Ti4FeAu3 in P4/mmm, -1.5% equibiaxial strain in (110) by EAM (force field) -> cell volume per atom 16.8 A^3/atom